First-principles data

When [Hf(HPO4)(H2O)6]2+ (solvent: water) (dodecahedral, singlet, ligand bound by 2 phosphoryl O, protonated at phosphoryl O; ligand, in any protonation state: phosphate) is calculated with B3LYP-D4/C-PCM with 12 explicit outer waters, the average Hf–O(phosphoryl) bond length is 2.188 Å, the average hafnium–water bond length is 2.241 Å, the number of hydrogen bonds accepted from the solute by outer-shell water molecules is 13 and the number of hydrogen bonds accepted from outer-sphere water molecules is 4.